Simulation summary

Experiment gives ZnSe (F-43m) a surface energy of 0.6 J/m² ((110) face, fracture energy, fracture experiments). Calculations on the (10-10) surface of wurtzite ZnSe (space group P63mc) (14.0 Å film) with LDA (remark: doubtful: it includes the strain energy of another functional's geometry) yield a surface formation energy of 0.47 J m⁻².
Calculations on a Si_Ga center in Ga1 In1 N3 Sc1 (space group P3m1, No. 156) (site fraction 1/4) with GGA-PBEsol yield a lattice parameter a of 3.135 Å, a lattice parameter c of 7.677 Å, a mean dopant–neighbour distance over the 6 closest atoms of 2.028 Å and a per-atom volume change ΔV/V_0 of -1.159 %.
With r²SCAN, we obtain for the Ta1 W1 (1 0 0) surface (space group Cmmm, No. 65) (9.6 Å thin film) a surface formation energy of 3.71 J m⁻².
With GGA-PBE, we obtain for Ba1 O6 Pb1 Sr1 Zr1 (space group F-43m, No. 216) an atomic volume of 15.5 Å³/atom.